DFT results

[r2SCAN meta-GGA] Rb2TaNbO6 (R3m) (remark: without LO-TO splitting): top optical phonon = 875 cm⁻¹